Calculated properties

Pt5PdGe2Si (Amm2); r2SCAN-L (remark: doubtful: the k-mesh, or the interpolation on it, may be too coarse); average DOS within approximately ±0.2 eV of the Fermi level: 0.254 states/eV per atom
La$_4$GeSb (P2$_1$/m); LDA (remark: doubtful: it includes the strain energy of another functional's geometry); enthalpy of formation: -0.70 eV atom⁻¹
BaMnRhAsP (C2221); PET-OMat-S (machine-learned potential); mean atomic volume: 20.6 A^3/atom
PtPdGe (P6$_3$mc), point defect $\mathrm{Al_{Ge}}$, on 1 of 12 sublattice sites; HSE06; average DOS within approximately ±0.4 eV of the Fermi level: 0.267 states/eV per atom